First-principles data

With MGGAC, we obtain for HfTaGe (001) (space group No. 129) (7.4 Å film) a work function Φ of 2.99 eV. Calculations on a (111) surface slab of YbIn₃ (about 8 Å thick, with Sn for the outermost In) with LDA+SOC (remark: doubtful) yield a work function Φ of 4.20 eV. Calculations on the (110) surface of MgRh2Si (space group Fm-3m) (4.2 Å film) with r²SCAN yield a work function Φ of 4.25 eV. Calculations on MoRhPt (110) (space group No. 107) (7.7 Å film) with HSE06 yield a work function Φ of 4.82 eV. With PBEsol, we obtain for Ta₂MoGa₂ (100) (space group No. 127) (13.4 Å film) a work function Φ of 4.53 eV. With HSEsol, we obtain for Hf₂CuGe (010) (space group No. 11) (11.2 Å film) a work function Φ of 3.79 eV. Calculations on ZnGaSnSb₃ (100) (space group No. 44) (8.8 Å film) with HSE06 yield a work function Φ of 4.68 eV. Calculations on the (11-20) surface of TaTi2SiC4 (space group P3m1) (8.2 Å film) with MGGAC yield a work function Φ of 3.56 eV. With PBEsol, we obtain for Zr₄NbN₄ (100) (space group No. 87) (10.6 Å film) a work function Φ of 2.61 eV. With r2SCAN+D3(BJ), we obtain for the (111) surface of L12 TaRh3 (space group Pm-3m) (8.9 Å film) a work function Φ of 4.96 eV. With LDA, we obtain for Ti₄Nb₄Ir (110) (space group No. 139) (13.6 Å film) a work function Φ of 4.43 eV. With HSE06, we obtain for Ba₂PdGa₂ (001) (space group No. 12) (10.6 Å film) a work function Φ of 2.42 eV. With HSE06, we obtain for a (110) surface slab of MgCu₂In (about 11 Å thick) a work function Φ of 4.19 eV. With r²SCAN, we obtain for platinum monoboride (100) (space group No. 139) (7.6 Å film) a work function Φ of 5.12 eV. Calculations on a neutral Te-on-S antisite (Te_S) (site 3 of 3) in a sheet of Hf₂S₃Te (36-atom cell) with PBEsol (remark: doubtful) yield a work function Φ of 4.98 eV. With r²SCAN, we obtain for Ir₃Ge (101) (space group No. 140) (8.8 Å film) a work function Φ of 5.00 eV.